DFT results

DFT (PBE) predicts that BaMgSnS₄ (Cc, No. 9) has a volume of 29.2 Å³/atom. r2SCAN meta-GGA gives LuAgTl (P-62m) a shear modulus of 43 GPa and a Young's modulus of 109 GPa. r2SCAN+rVV10 predicts that Co₇O₁₂ (R-3, No. 148) has a density of 6.14 g/cm³ and a cohesive energy of 4.87 eV/atom. r2SCAN+rVV10 predicts that Ba2FeP2 (Ibam) (remark: the magnetic order is undecided) has a magnetic moment of 0.00 μB/atom. r2SCAN meta-GGA predicts that YPtAs (P63/mmc) (no spin) has a shear modulus of 49 GPa and a Young's modulus of 130 GPa. r2SCAN+U gives KCrF₂ (I4/mcm, No. 140) a magnetic moment of 0.00 μB/atom. DFT (PBE) predicts that BaEuGd₂O₅ (Cmcm, No. 63) has a volume of 16.8 Å³/atom. r2SCAN+rVV10 predicts that PoTe (P3₂21, No. 154) has a formation energy of -0.02 eV/atom. r2SCAN meta-GGA predicts that YbReB₄ (Cmmm, No. 65) has a bulk modulus of 224 GPa. HSEsol predicts that Cu₃PS₄ (I-42m, No. 121) has a formation energy of -0.43 eV/atom. r2SCAN meta-GGA predicts that NaGaH₄ (P3₁21, No. 152) has a density of 2.09 g/cm³ and a cohesive energy of 2.37 eV/atom. r2SCAN meta-GGA gives NiF₃ (P312, No. 149) a volume of 12.8 Å³/atom. DFT (PBE) predicts that Be₂PN₃ (Imm2, No. 44) has a bulk modulus of 219 GPa. HSE06 hybrid DFT predicts that CsYMnSe₃ (Cmcm, No. 63) has a theoretical band gap of 3.00 eV. HSE06 hybrid DFT predicts that SrSn₂ICl₅ (Ama2, No. 40) has a theoretical band gap of 3.22 eV. r2SCAN+U gives Ba₂BiFeO₆ (R-3m, No. 166) a largest atomic moment of 3.84 μB, a magnetisation of 0.00 T and a lead of parallel spins over the best other order of -78 meV per magnetic atom.